Calculated properties

[transition-state theory on rev-vdW-DF2//r2SCAN+rVV10] a-Al₂O₃ with an OH site density of 7.2 sites/nm², trimethylaluminium adsorbed on a full inhibitor layer of (dimethylamino)trimethylsilane (bound by SiMe3(NMe2) + H* → SiC3H9* + C2H7N; 2.7 per nm²), less one molecule per cell,, 1.11 nm² surface unit cell, gas-phase pressure of 10 Pa (remark: not checked against measurements; one patch of a glass that a learned potential made; the slab has a lower form; with estimated vibrations): log10 of the equilibrium fractional coverage by the intact molecule, ignoring reactions (250 °C) = -0.2